Computed values

Calculations on a freestanding (111) film of cubic-phase CeO2 (fluorite, space group Fm-3m) with a thickness of 5 cation layers (3 NH3 adsorbed on each surface per 51 Å² cell) with r2SCAN+rVV10 (remark: not checked against measurements) yield a mean Bader charge of O bound to 4 cations (at the surface) of -1.18 e.